DFT results

Q: What does r²SCAN give for a B-on-Al substitution adjacent to a missing N atom (B(Al)–v(N)) in aluminium nitride (total magnetization (μB): 0 for q = +1, 1 for q = 0) (remark: this method missed its lab check)?
A: The (+1/0) level relative to the valence band maximum is 3.97 eV and the (+1/0) level's depth below the conduction band minimum is 0.94 eV.

Task: estimate the ωB97M-V/SMD//B3LYP-D4 result for Ge-H cleavage, GeH₂(GeH₃)-H cluster for Ge, OH⁻ with N(CH₃)₄⁺, aqueous (direct mechanism with no adduct intermediate, 3 additional explicit waters, preformed etchant complex at 1 mol/L) (remark: this method missed its lab check; the change with temperature is unreliable; rough, as its top isn't a saddle; ωB97M-V's barriers for Ge and SiGe are far above those from measured etch rates).
Answer: Gibbs free energy barrier at 80 °C (largest rise from the reactants or any preceding minimum) 119.1 kJ/mol and base-10 logarithm of the per-bond Eyring rate in s⁻¹ at 80 °C and a pre-associated etchant concentration of 1 mol L⁻¹ -4.8

Task: estimate the harmonic transition-state theory on r²SCAN+rVV10//rev-vdW-DF2 result for HCOOH(ads) → HCOO(ads) + H(ads) on acetylacetonate-covered Ru(101̄5) (1.8 ligands/nm²) (1.69 nm² cell, acac: acetylacetonate) (remark: the same calculation in rev-vdW-DF2 missed its lab check on clean surfaces' barriers; the barrier may be far too high, as the path may not begin at the reactant's lowest pose).
Answer: log10 k_fwd (s⁻¹) at 200 °C 10.2, log10 k_fwd (s⁻¹) at 300 °C 10.9, log10 k_fwd (s⁻¹) at 400 °C 11.4 and log10(k_rev/s⁻¹) at 300 °C, per site at unit coverages -1.0

Task: estimate the transition-state theory on PBEsol result for Mn/Rh(100), single adatom at a close-packed step (remark: the same calculation in r2SCAN+rVV10 missed its lab check on barriers).
Answer: k_terrace per path for hopping (T = 25 °C) 1.9 s⁻¹, k_terrace per path for hopping (T = 100 °C) 560 s⁻¹, k_terrace per path for hopping (T = 250 °C) 360000 s⁻¹ and k_terrace per path for hopping (T = 400 °C) 1.3e+07 s⁻¹

Q: What does r²SCAN ΔSCF on r²SCAN+rVV10 geometries give for a C atom (in C6H18ClSb2Si2; bonded to 3 H and Si; one of 6 alike) of the adsorbed product of the step O-SbCl2* + Sb(SiMe3)3 → O-SbCl(Sb(SiMe3)2)* + SiMe3Cl (earlier: SbCl3 binds at O-H and loses Cl as HCl) on SiO₂(101) (α-cristobalite, single SiOH: 4.9 nm⁻²) (adsorbate coverage of 0.61 per nm²) (remark: its lab check passed, but had no case like this; the product may have lower forms; less sure, as electrons probably drifted into a level that the hole pulls down)?
A: The EB(C 1s) (adsorbate-free surface E_vac = 0, calibrated to one experimental line) is 289.52 eV.

Q: What does HSE06 on r²SCAN geometries give for a Zn atom (bonded to 4 O; 3.29 Å from the defect) at interstitial H (charge -1; as a hydroxyl; nearest metals Zn at 2.5 Å, Zn at 2.5 Å, Zn at 2.5 Å, Zn at 2.8 Å and Ga at 3.2 Å) in amorphous In-Ga-Zn oxide (In:Ga:Zn = 1:1:4) (remark: such values missed their lab check; a learned potential made the glass; it may ionize in a larger cell; metals trap two of the electrons, and in HSE06 such forms are almost never as stable as charge +1)?
A: The ⁶⁷Zn quadrupolar coupling constant C_Q is 18.8 MHz.

Task: estimate the RPBE//rev-vdW-DF2 result for the elementary step MoF₆* → MoF₅* + F* on Si-terminated MoSi₂(112) (tetragonal phase) at an initial F* coverage of 14.5 nm⁻² (supercell area of 1.24 nm²) (remark: the layer has a lower arrangement that the search missed; the surface itself rearranges; counts from the reactant's rearranged layer; the top may be too high, as its layer is in a higher form than the reactant's; may include a further rebuilding of the surface; no saddle was found on the path; it binds differently on the clean surface; the clean surface's value is doubtful).
Answer: peak energy shift ΔE_peak vs. the clean surface (proposed path, gas-referenced energies) 2.18 eV

Q: What does ωB97X-D3(BJ) give for the gas-phase reaction of Al(CH₃CH(CH₃)O)(CH₃)₂ with CH₃SH to form Al(CH₃CH(CH₃)O)(CH₃S)(CH₃) and CH₄?
A: The activation entropy ΔS‡ at 298 K and 1 bar for the singlet pathway from isolated reactants is -187.1 J/(mol K) and the ZPE(TS) − ΣZPE(isolated reactants) for the singlet path is 0.0 kJ/mol.

Q: What does HISS give for a Ga vacancy near the HfO₂/GaN(0001) interface (1.6 Å deep in GaN from interface 2, the N-polar (0001̄) face of GaN in contact with HfO₂, 4-fold N coordinated) (remark: one site in one model; the defect moves or rebonds away from this site; includes a wider rearrangement of the stack; not converged with the cell's size; the same calculation in HSE06 missed its lab check)?
A: The trap energy ET − EV for the +4/+2 transition, with respect to the GaN valence band is 1.37 eV.

Q: What does HSE06-D3(BJ)//r²SCAN+rVV10 give for the reaction Al* + 3 F* + 2 Htfac(g) → Al vacancy + AlF(tfac)2(g) + 2 HF(g) (tfac = trifluoroacetylacetonate) at a top Al atom (originally bonded to 5 F) on α-AlF₃(011̄2) at the pentacoordinated surface site (1.92 nm² supercell) (remark: r2SCAN+rVV10 missed its lab check on which materials etch)?
A: The overall energy of reaction per atom etched is 4.17 eV.

Q: What does DD-PBE0 on r²SCAN geometries give for interstitially incorporated Ni in amorphous MgAl₂O₄ (-1 charge state, Fermi level at the middle of the gap, averaged over supercells using the most stable site in each) (remark: not checked against measurements; a learned potential made the glass)?
A: The formation energy with μ_Ni set to the energy of an isolated Ni atom is 1.33 eV.

Q: What does PBEsol ΔSCF on r²SCAN+rVV10 geometries give for a C atom (in CH3Al; bonded to 3 H and Al) of the adsorbed product of the step AlMe2* → AlMe* + Me* (earlier: AlMe3 monomer dissociates at its bond to Me) on clean Ge(100)-p(2×2) with buckled dimers (adsorbate coverage of 0.78 per nm²) (remark: not checked against measurements; the product may have lower forms)?
A: The C 1s BE shift from the vapor-phase AlMe3 value for C with bonds to 3 H and Al is -1.29 eV.

Task: estimate the HSE result for Ru on Si's site in 4H-SiC in P63mc (on the hexagonal site of Si, net spin 1 μB at charge +1 and 0 μB at charge 0).
Answer: (+1/0) level relative to the valence band maximum 0.71 eV and (+1/0) level's depth below the conduction band minimum 2.43 eV

Task: estimate the harmonic transition-state theory on optB88-vdW//rev-vdW-DF2 result for the reaction Ir(hfac)(CO)2* → Ir(CO)2* + hfac* on Ir(100) (hfac: hexafluoroacetylacetonate) (remark: the same calculation in rev-vdW-DF2 missed its lab check on barriers; the barrier may be too low, as DFT didn't follow the whole path; it probably has a faster way to split).
Answer: log10 k_fwd (s⁻¹) at 200 °C 3.3, log10 k_fwd (s⁻¹) at 300 °C 5.0, log10 k_fwd (s⁻¹) at 400 °C 6.3, log10(k_rev/s⁻¹) at 300 °C, per site at unit coverages -1.2 and log10 of the reaction probability per incident gas molecule at 300 °C 0.0

Q: What does HSE give for Tc on Sn's site in rutile SnO2 in P42/mnm (charge +2, spin 1/2, about D2h symmetry, nucleus: Sn with 6 O at 2.04 to 2.17 Å, 3.76 Å from the atom with the most spin, mean of 4 alike) (remark: the isotropic part lacks core polarization)?
A: The smallest-magnitude ¹¹⁹Sn A-tensor principal component is -51.1 MHz, the intermediate-magnitude principal value of the ¹¹⁹Sn hyperfine tensor is -51.9 MHz and the largest-magnitude ¹¹⁹Sn A-tensor principal component is -64.9 MHz.

Q: What does PBEsol on HSE06 geometries give for a Ca-on-Al substitution adjacent to a Ge-on-Al substitution (Ca(Al)–Ge(Al)) in alpha-aluminum(III) oxide (charge +2, spin 1, about C1 symmetry, nucleus: O with 4 Al at 1.87 to 2.19 Å and 1 O at 2.14 Å, with the most spin)?
A: The Fermi contact hyperfine coupling a_iso of ¹⁷O is -16.5 MHz, the ¹⁷O dipolar hyperfine coupling T (A∥ = a_iso + 2T) is -33.5 MHz, the ¹⁷O nuclear quadrupole coupling e²Qq/h is -6.50 MHz and the site spin magnetisation (Voronoi-cell integration) is 0.417 electrons.

Task: estimate the RPBE//r²SCAN+rVV10 result for the etch step I(g) → I (on its neighbour Si), with the surface's Si-Si (the named bond) parted, and Si-H formed (the first reaction of I• near the Si-Si dimer bond of (*Si)2(*SiH)SiI) on H-terminated Si(100)-(2×1), one H per dimer atom (1.18 nm² supercell) (remark: not checked against measurements; without the halogen atom's spin-orbit coupling).
Answer: reaction energy from the separated reactants to the product -0.37 eV

Task: estimate the r²SCAN+rVV10 result for wz-GaN:Ca,Si with 8.33% Ca and 8.33% Si as percentages of all cation sites (film orientation (0001), 0% biaxial strain, Ga₄₀Ca₄Si₄N₄₈ simulation cell, one quasi-random structure) (remark: this method missed its lab check).
Answer: εxx^∞ (x ⊥ c) 5.38 and high-frequency dielectric constant parallel to the c axis 5.53

Q: What does r²SCAN give for Ir migration by the vacancy mechanism in MoC in P-6m2 (on C's site, paired with a vacancy of C)?
A: The net atomic charge of Ir from Bader analysis, lowest-energy state is -0.69 e, the magnetic moment of Ir in the lowest-energy state is 0 Bohr magnetons, the ground-state relaxation volume is 12.2 Å3, the closest Ir-C contact in the lowest-energy structure is 2.37 Å and the closest Ir-Mo contact in the lowest-energy structure is 2.39 Å.

Task: estimate the RPBE//rev-vdW-DF2 result for the surface reaction SiHCl₃* → SiHCl₂* + Cl* on CsCl-type RuSi (110), Ru/Si-terminated, carrying 7.2 Cl per nm² beforehand (supercell area of 0.97 nm²) (remark: not checked against measurements; the layer rearranges into a higher form than its reference, and a lower one may exist; an adsorbed state may be short-lived).
Answer: reaction energy at infinite separation of the adsorbed species 1.63 eV

Q: What does optB88-vdW//rev-vdW-DF2 give for the reaction Mo(CH2CHCH2)Cp(CO)2* → Mo(CH2CHCH2)Cp(CO)* + CO* on Mo(321) precovered with 10.8 H per nm² (supercell area of 1.67 nm²) (remark: the same calculation in rev-vdW-DF2 missed its lab check on clean surfaces' barriers; an adsorbate's ring lies on the surface, and has nearly left its metal; the saddle has no imaginary mode on a rigid slab)?
A: The energy barrier for the surface reaction from the adsorbed initial state is 0.09 eV.

Task: estimate the rev-vdW-DF2//r²SCAN+rVV10 result for the reaction Si-H* + Sn(NMe2)4 → Si-Sn(NMe2)3* + HNMe2 (ligand exchange on a hydrogen-ended surface) on H-terminated Si₀.₅Ge₀.₅(100)-(2×1) with one H per dimer atom (1.22 nm² supercell) (remark: not checked against measurements; includes a rearrangement after desorption; one random arrangement of the alloy; the saddle may be that of another motion).
Answer: overall kinetic barrier for reaction and desorption (largest cumulative climb between any state and a later one) 0.38 eV

Task: estimate the r²SCAN result for a Ga atom (with a share of the trapped electrons; neighbours O at 1.84, 1.86 and 1.92 Å; nearest metal Ga at 2.42 Å; 2.21 Å from the defect) at an O vacancy (charge 0; the missing O was bonded to 3 Ga; nearest metals Ga at 1.7 Å, Ga at 2.2 Å, Ga at 2.2 Å, Ga at 3.4 Å and Ga at 3.5 Å) in amorphous In-Ga oxide (In:Ga = 1:5) (remark: not checked against measurements; a learned potential made the glass; includes a lasting rearrangement of the glass; with the core hole its sign may differ).
Answer: initial-state chemical shift of the Ga 1s binding energy from its mean in the defect-free film -0.43 eV and ΔEB(Ga 1s, initial state) with respect to the same site in the defect-free cell -0.06 eV

Task: estimate the HSE result for a Pd-on-In substitution (Pd(In)) in indium monophosphide (total magnetization (μB): 2 for q = +1, 3 for q = 0) (remark: the same atoms are lower as another defect; the spin is unsure; from an extrapolated curve; such barriers missed their lab check, and real ones can be far lower).
Answer: classical hole trapping barrier from configuration-coordinate potential energy curves, defect charge 0 before capture 0.00 eV

Q: What does r²SCAN give for the Cu1 Zn1(111) surface in Pm3̄m (16.9 Å thick slab, stepped cut, 4.13 × 7.15 Å surface cell) (remark: may depend on the slab's thickness)?
A: The electron work function is 4.42 eV.

Task: estimate the TASK on r²SCAN geometries result for antimony-doped diamond (Fd-3m, 3.12% of C sites substituted, 5.5×10²¹ cm⁻³) (periodic neutral impurities, r2SCAN lattice of the undoped host, spin-orbit coupling neglected) (remark: not checked against measurements).
Answer: Fermi level referenced to the CBM in the charged, jellium-compensated undoped cell with as many conduction electrons 0.674 eV

Task: estimate the r²SCAN-D4/SMD//B3LYP-D4 with no outer waters result for the aqueous equilibrium [TiO(OH)4]²⁻ + C4H6O5 ⇌ [Ti(C4H3O5)(OH)3]²⁻ + 2 H2O (ligand, in any protonation state: L-malate) (remark: not checked against measurements, and ωB97M-V/SMD's mean absolute error on binding constants is 9.3 log units).
Answer: common logarithm of the reaction equilibrium constant at 25 °C 26.4

Task: estimate the r²SCAN result for Ir migration by the interstitial mechanism in WSi2 in I4/mmm.
Answer: magnetic moment of Ir at the transition state 0 Bohr magnetons, V_rel (saddle point) 30.0 Å3, minimum Ir-Si distance at the transition state 2.27 Å and minimum Ir-W distance at the transition state 2.61 Å

Task: estimate the r²SCAN+rVV10//rev-vdW-DF2 result for AlH(CH₃)₂* + CuCl* -> AlH(CH₃)₂Cl* + Cu* on Al/Cu-terminated η2 CuAl (001) (lattice parameters b < c < a) (remark: the same calculation in rev-vdW-DF2 missed its lab check).
Answer: transition-state energy relative to the separately adsorbed reactants 0.72 eV

Task: estimate the DD-PBE0 on HSE06 geometries result for Hg on C's site in C in Fd-3m (charge +1, spin 3/2, about Td symmetry, nucleus: Hg with 4 C at 1.94 Å, part of the defect, 1.94 Å from the atom with the most spin) (remark: the isotropic part lacks core polarization).
Answer: A_iso(¹⁹⁹Hg) -1083 MHz and anisotropic ¹⁹⁹Hg hyperfine constant b (A∥ = a + 2b) 0.00 MHz

Q: What does HSE06-D3(BJ) on r²SCAN+rVV10 geometries give for a bilayer of PtSSe (S-Pt-Se from the bottom) midway between AbC AbC and AbC BcA stacking (sites lettered from the bottom, anions in capitals) (remark: not checked against measurements; sensitive to the layer spacing, which this method didn't relax)?
A: The interlayer sliding energy measured from the AbC AbC registry is 77.94 meV per unit cell.

Q: What does r²SCAN give for an O atom (bonded to 4 In; 2.74 Å from the defect) at an O vacancy (charge 0; the missing O was bonded to 4 In; nearest metals In at 1.9 Å, In at 2.1 Å, In at 2.3 Å, In at 2.8 Å and In at 3.9 Å) in amorphous In₂O₃ (remark: not checked against measurements; a learned potential made the glass; the structure isn't a minimum in HSE06; it may ionize in a larger cell; with the core hole its sign may differ)?
A: The initial-state chemical shift of the O 1s binding energy from its mean in the defect-free film is 0.70 eV and the ΔEB(O 1s, initial state) with respect to the same site in the defect-free cell is -0.04 eV.